First-principles data

[ωB97M-V/SMD//B3LYP-D4 with 12 explicit outer waters and a learned potential's vibrations] aqueous conversion of [ZrCl(OH)2(H2O)3]⁺ (octahedral, singlet) to [ZrCl(OH)2(H2O)5]⁺ (dodecahedral, singlet), mass-balanced with liquid-phase water (remark: not checked against measurements; unsure by about 10 kJ/mol): ΔG° at 25 °C = 12.0 kJ/mol
[PBE0-D3(BJ)/SMD//B3LYP-D4 with no outer waters] aqueous conversion of [Ti(NH2O)(OH)3(H2O)] (roughly octahedral, singlet, ligand bound by 1 O on N and 1 amine N) to [Ti(NH2O)(OH)3] (trigonal bipyramidal, singlet, ligand bound by 1 O on N and 1 amine N), balanced by liquid water; ligand, in any protonation state: hydroxylamine (remark: not checked against measurements): ΔG° at 25 °C = -11.6 kJ/mol
[r2SCAN-D4/SMD//B3LYP-D4 with no outer waters] aqueous conversion of [BiCl2(OH)(H2O)2] (distorted square pyramidal, singlet) to [BiCl2(OH)] (trigonal pyramidal, singlet), mass-balanced with liquid-phase water (remark: not checked against measurements): ΔG° at 25 °C = 1.4 kJ/mol
[ωB97M-V/SMD//B3LYP-D4 with 12 explicit outer waters and a learned potential's vibrations] aqueous conversion of [ZrF5(H2O)]⁻ (octahedral, singlet) to [ZrF5(H2O)2]⁻ (capped octahedral, singlet), mass-balanced with liquid-phase water (remark: not checked against measurements; unsure by about 10 kJ/mol): ΔG° at 25 °C = 23.0 kJ/mol
[PBE0-D3(BJ)/SMD//B3LYP-D4 with no outer waters] aqueous conversion of [Ni(H2O)6]³⁺ (octahedral, doublet) to [Ni(H2O)6]³⁺ (octahedral, quartet) (remark: not checked against measurements): ΔG° at 25 °C = 21.9 kJ/mol
[PBE0-D3(BJ)/SMD//B3LYP-D4 with no outer waters] the aqueous conversion of [MnCl4(H2O)2]⁻ (octahedral, quintet) to [MnCl4(H2O)]⁻ (square pyramidal, quintet), balanced by liquid water (remark: not checked against measurements): ΔG° at 25 °C = -5.9 kJ/mol
[PBE0-D3(BJ)/SMD//B3LYP-D4 with no outer waters] aqueous conversion of [Ca(C6H4O2)(H2O)6] (capped octahedral, singlet, ligand bound by 1 phenolic O) to [Ca(C6H4O2)(H2O)7] (square antiprismatic, singlet, ligand bound by 1 phenolic O), balanced by liquid water; ligand, in any protonation state: catecholate (remark: not checked against measurements): ΔG° at 25 °C = 7.0 kJ/mol
[PBE0-D3(BJ)/SMD//B3LYP-D4 with no outer waters] aqueous conversion of [Ti(C2H5O2)(OH)3] (distorted trigonal bipyramidal, singlet, ligand bound by 1 alcohol O and 1 alcohol OH, protonated at coordinated alcohol O) to [Ti(C2H5O2)(OH)3(H2O)2] (octahedral, singlet, ligand bound by 1 alcohol O, protonated at alcohol O), balanced by liquid water; ligand, in any protonation state: ethylene glycol (remark: not checked against measurements): ΔG° at 25 °C = 33.7 kJ/mol
[r2SCAN-D4/SMD//B3LYP-D4 with no outer waters] aqueous conversion of [AsCl2(OH)2]⁻ (seesaw, singlet) to [AsOCl2]⁻ (trigonal pyramidal, singlet), mass-balanced with liquid-phase water (remark: not checked against measurements): ΔG° at 25 °C = 14.0 kJ/mol
[PBE0-D3(BJ)/SMD//B3LYP-D4 with no outer waters] aqueous conversion of [Ni(C2H4O7P2)(H2O)4]²⁻ (octahedral, triplet, ligand bound by 2 phosphoryl O, protonated at alcohol O) to [Ni(C2H4O7P2)(H2O)3]²⁻ (square pyramidal, triplet, ligand bound by 2 phosphoryl O, protonated at alcohol O), balanced by liquid water; ligand, in any protonation state: 1-hydroxyethane-1,1-diphosphonate (remark: not checked against measurements): ΔG° at 25 °C = 14.6 kJ/mol
[ωB97M-V/SMD//B3LYP-D4 with no outer waters] aqueous conversion of [Zn(C7H6N2)(OH)(H2O)2]⁺ (tetrahedral, singlet, ligand bound by 1 ring N, protonated at ring N) to [Zn(C7H6N2)(OH)(H2O)3]⁺ (trigonal bipyramidal, singlet, ligand bound by 1 ring N, protonated at ring N), balanced by liquid water; ligand, in any protonation state: benzimidazole (remark: not checked against measurements): ΔG° at 25 °C = 4.4 kJ/mol
[LC-ωPBE-D3(BJ)/SMD//B3LYP-D4 with no outer waters] aqueous conversion of [Y(HO2)(H2O)6]²⁺ (distorted dodecahedral, singlet, ligand bound by 1 O and 1 OH, protonated at coordinated O) to [Y(HO2)(H2O)7]²⁺ (dodecahedral, singlet, ligand bound by 1 O, protonated at O), balanced by liquid water; ligand, in any protonation state: peroxide (remark: not checked against measurements): ΔG° at 25 °C = 19.2 kJ/mol
[LC-ωPBE-D3(BJ)/SMD//B3LYP-D4 with no outer waters] the aqueous conversion of [HfF2(H2O)6]²⁺ (dodecahedral, singlet) to [HfF2(H2O)5]²⁺ (capped trigonal prismatic, singlet), balanced by liquid water (remark: not checked against measurements): ΔG° at 25 °C = -0.7 kJ/mol
[LC-ωPBE-D3(BJ)/SMD//B3LYP-D4 with no outer waters] aqueous conversion of [Ti(C6H5O2)(OH)(H2O)4]²⁺ (octahedral, singlet, ligand bound by 1 phenolic O, protonated at phenolic O) to [TiO(C6H6O2)(H2O)4]²⁺ (octahedral, singlet, ligand bound by 1 phenolic OH, protonated at coordinated phenolic O and phenolic O), balanced by liquid water; ligand, in any protonation state: catecholate (remark: not checked against measurements): ΔG° at 25 °C = 2.5 kJ/mol
[ωB97M-V/SMD//B3LYP-D4 with no outer waters] aqueous conversion of [AlCl2(OH)(H2O)3] (octahedral, singlet) to [AlCl2(OH)(H2O)] (tetrahedral, singlet), mass-balanced with liquid-phase water (remark: not checked against measurements): ΔG° at 25 °C = -1.9 kJ/mol
[ωB97M-V/SMD//B3LYP-D4 with no outer waters] aqueous conversion of [CuF3(H2O)]⁻ (square planar, doublet) to [CuF3(H2O)2]⁻ (square pyramidal, doublet), mass-balanced with liquid-phase water (remark: not checked against measurements): ΔG° at 25 °C = 2.9 kJ/mol